{"formula": "Ba2MnH7", "sg": "Cm", "case": "on the lattice of Ba2ReH7", "xc": "PBEsol", "average distance from each atom to its closest neighbor [angstrom]": 1.806, "average of the 7 shortest interatomic distances from the Mn site [angstrom]": 1.632}
{"formula": "Ca2VAsO7", "sg": "Cm", "xc": "r2SCAN", "lowest optical phonon frequency at Γ (imaginary shown as negative) [1/cm]": 109.8, "mean electronic dielectric constant ε∞": 3.159, "orientationally averaged refractive index in the long-wavelength limit": 1.778}
{"formula": "Cd2Be2S3Se", "sg": "Amm2", "case": "at 7.5 GPa", "xc": "PBEsol", "mean atomic volume [A^3/atom]": 18.0}
{"formula": "Ba3SnTi2O9", "sg": "P-3m1", "xc": "rigid-ion Morse (force field)", "elastic stiffness constant C44 [GPa]": 77.81, "Poisson's ratio (Voigt–Reuss–Hill average)": 0.267, "speed of sound (longitudinal, polycrystalline) [km/s]": 6.554, "polycrystalline shear wave velocity [km/s]": 3.698, "elastic Debye temperature θD [K]": 518.1}
{"formula": "NaGaSTe", "sg": "P-3m1", "xc": "vdW-DF3-opt2", "formation energy per atom [eV/atom]": -0.27}
{"formula": "PbHg2S3", "sg": "Cc", "xc": "SOGGA", "remark": "doubtful: the cell's symmetry or starting geometry may have kept it from a lower structure", "computed bandgap energy [eV]": 0.93}
{"formula": "half-Heusler TaIrGe", "xc": "PBEsol", "lowest optical phonon frequency at Γ (imaginary shown as negative) [1/cm]": 181.3, "mean electronic dielectric constant ε∞": 18.42, "orientationally averaged refractive index in the long-wavelength limit": 4.292, "birefringence (ne − no)": 0.000}
{"formula": "Cs3KLi2P2", "sg": "Pm", "case": "+1.12% shear strain between [001] and [010]", "xc": "PET-OMAD-S (machine-learned potential)", "total energy per atom referenced to zero strain [meV per atom]": 0.114, "tangential stress [GPa]": 0.095}
{"formula": "K4CdP2", "sg": "R-3m", "xc": "PBEsol", "mean atomic volume [A^3/atom]": 35.1}
{"formula": "Cs2CdSnBr6", "sg": "Fm-3m", "xc": "r2SCAN", "mean atomic volume [A^3/atom]": 36.8}
{"formula": "HfCu4Au", "sg": "F-43m", "xc": "r2SCAN+rVV10", "formation energy per atom [eV/atom]": -0.29}
{"formula": "Zr2VMo", "sg": "Fm-3m", "xc": "BEEF-vdW", "remark": "not the ground state", "computed bandgap energy [eV]": 0.00}
{"formula": "Mn2GeSe4", "sg": "I-42m", "xc": "PBEsol", "bulk modulus K [GPa]": 28}
{"formula": "AuCu2", "sg": "C2/m", "xc": "PBEsol", "mean atomic volume [A^3/atom]": 13.3}
{"formula": "Ag4Mg2InGa", "sg": "P4/mmm", "xc": "r2SCAN", "mean atomic volume [A^3/atom]": 17.9}
{"formula": "NaBa2CsCl6", "sg": "R3", "xc": "BLYP", "computed bandgap energy [eV]": 5.10}
{"formula": "CoSi2N2S2", "sg": "C2/m", "case": "at 2 GPa", "xc": "PBEsol+SOC", "largest local spin magnetic moment μ_spin [μB]": 0.955, "maximum absolute local orbital moment [μB]": 0.146}
{"formula": "In2Br4ICl", "sg": "Cm", "xc": "r2SCAN+D3(BJ)", "mean atomic volume [A^3/atom]": 32.1}
{"formula": "cubic lutetium dihydride", "xc": "PET-OMat-S (machine-learned potential)", "lowest optical phonon frequency at Γ (imaginary shown as negative) [1/cm]": 975.3}
{"formula": "Cu3AsSe3S", "sg": "R3m", "case": "at 4 GPa", "xc": "r2SCAN", "computed bandgap energy [eV]": 0.00}
{"formula": "cubic perovskite SrFeO3", "sg": "Pm-3m", "xc": "SOGGA", "lowest optical phonon frequency at Γ (imaginary shown as negative) [1/cm]": 167.2}
{"formula": "MgH4O2Br2", "sg": "C2/m", "xc": "LDA", "remark": "doubtful: it includes the strain energy of another functional's geometry", "formation energy per atom [eV/atom]": -1.51}
{"formula": "MgHg4STe4", "sg": "I-4m2", "case": "at 4.5 GPa", "xc": "PET-OMat-S (machine-learned potential)", "remark": "without LO-TO splitting", "highest-frequency Γ mode without LO–TO splitting [1/cm]": 290}
{"formula": "MgCd4Te5", "sg": "R3m", "xc": "PBEsol", "remark": "without LO-TO splitting", "highest-frequency Γ mode without LO–TO splitting [1/cm]": 261}
{"formula": "HfO2", "sg": "P42/nmc", "case": "+3% biaxial strain in the (110) plane, other dimensions held", "xc": "B1WC", "computed bandgap energy [eV]": 6.05, "experimental value": "unstrained HfO2 (phase not stated): band gap = 5.93 eV"}
{"formula": "Ga4AlP4Sb", "sg": "Imm2", "xc": "r2SCAN+SOC", "computed bandgap energy [eV]": 0.99}
{"formula": "WIrTiAl", "sg": "F-43m", "xc": "r2SCAN+SOC", "density of states within about 0.2 eV of the Fermi energy [states/eV per atom]": 0.722, "largest local spin magnetic moment μ_spin [μB]": 1.066, "maximum absolute local orbital moment [μB]": 0.019}
{"formula": "LaInSi2", "sg": "P-3m1", "case": "-4.5% biaxial strain in the (11-20) plane", "xc": "r2SCAN+SOC", "mean atomic volume [A^3/atom]": 22.7}
{"formula": "ScInAl2N4", "sg": "C2/m", "xc": "PET-OMat-S (machine-learned potential)", "lowest optical phonon frequency at Γ (imaginary shown as negative) [1/cm]": 162.2, "mean phonon thermal conductivity κph at a temperature of 300 K [W/m·K]": 10.14, "average lattice thermal conductivity of the isotopically pure crystal at 300 K [W/m·K]": 10.15}
{"formula": "BaAgSn3", "sg": "I4mm", "xc": "HSE06", "remark": "without LO-TO splitting", "highest-frequency Γ mode without LO–TO splitting [1/cm]": 165}
{"formula": "HfZr2", "sg": "P6/mmm", "case": "-1.5% biaxial strain in the (0001) plane", "xc": "rev-vdW-DF2", "lowest optical phonon frequency at Γ (imaginary shown as negative) [1/cm]": 81.09}
{"formula": "Ti5NbC3N3", "sg": "P3m1", "xc": "r2SCAN+SOC", "density of states within about 0.4 eV of the Fermi energy [states/eV per atom]": 0.328}